At the RPBE ΔSCF on r2SCAN+rVV10 geometries level, a surface Ru atom (bonded to 6 Al and 4 Ru, and to F of the adsorbate; level with the adsorbate-free surface's top heavy atom) beside reacted ClF3 (split into Cl (on Al and Ru), F (on Al and Ru) and 2 × F (on Al)) on bare RuAl(110) (coverage 1.00 per nm²) (remark: its lab check passed, but had no case like this; other products may be lower) shows a core-level Ru 3d5/2 binding-energy shift (relative to the substrate's own line) of -0.19 eV.